First-principles data

| Compound | Space group | Method | Result |
|---|---|---|---|
| Hf3C2P | P63/mmc | r2SCAN | nearest neighbours (Hf–C) 2.29 Å; nearest neighbours (Hf–P) 2.63 Å |
| AgAu₂Zn₂ | P4/mbm | r2SCAN | nearest neighbours (Au–Zn) 2.59 Å; nearest neighbours (Ag–Au) 2.89 Å |
| Lu₇O₁₂Y | I2₁2₁2₁ | r2SCAN | nearest neighbours (Lu–O) 2.19 Å; nearest neighbours (Y–O) 2.23 Å |
| CsI₆K₂Tl₃ | C2/m | r2SCAN+rVV10 | nearest neighbours (Tl–I) 3.41 Å; nearest neighbours (K–I) 3.49 Å; nearest neighbours (Cs–I) 3.69 Å |
| NpO₆TlW | C2/m | r2SCAN | nearest neighbours (W–O) 1.89 Å; nearest neighbours (Np–O) 1.96 Å; nearest neighbours (Tl–O) 2.74 Å |
| LaSe₄SrY₂ | P2/m | r2SCAN+rVV10 | nearest neighbours (Y–Se) 2.89 Å; nearest neighbours (Sr–Se) 3.03 Å; nearest neighbours (La–Se) 3.04 Å |
| Cr₂HfLi₃S₆ | C2/m | r2SCAN | nearest neighbours (Cr–S) 2.44 Å; nearest neighbours (Hf–S) 2.52 Å; nearest neighbours (Li–S) 2.57 Å |
| Au₁₄InMn | Amm2 | r2SCAN | nearest neighbours (Mn–Au) 2.83 Å; nearest neighbours (Au–Au) 2.86 Å; nearest neighbours (Au–In) 2.87 Å |
| NiO₁₀P₂Ti₂ | P2₁/c | r2SCAN+U | nearest neighbours (P–O) 1.53 Å; nearest neighbours (Ti–O) 1.75 Å; nearest neighbours (Ni–O) 2.04 Å |
| Cl₂K₂ORb₂ | I4/mmm | r2SCAN+rVV10 | nearest neighbours (K–O) 2.53 Å; nearest neighbours (Rb–O) 2.65 Å; nearest neighbours (Rb–Cl) 3.34 Å |
| TlMnFeS3 | P-1 | r2SCAN | nearest neighbours (Fe–S) 2.25 Å; nearest neighbours (Mn–S) 2.41 Å; nearest neighbours (Tl–S) 3.06 Å |
| AgAlLa₂ | P4/mmm | r2SCAN | nearest neighbours (La–Al) 3.29 Å; nearest neighbours (La–Ag) 3.32 Å |
| Br₉C₂Tb₅ | P2₁/c | r2SCAN+rVV10 | nearest neighbours (C–C) 1.43 Å; nearest neighbours (Tb–C) 2.21 Å; nearest neighbours (Tb–Br) 2.73 Å |
| Ca₂Mn₉O₁₃ | P1̄ | r2SCAN+U | nearest neighbours (Mn–O) 1.88 Å; nearest neighbours (Ca–O) 2.23 Å |
| DyRhIn | P-62m | r2SCAN | nearest neighbours (Rh–In) 2.73 Å; nearest neighbours (Dy–Rh) 2.99 Å |
| C23H16 | P-1 | r2SCAN+rVV10 | nearest neighbours (C–H) 1.08 Å; nearest neighbours (C–C) 1.36 Å |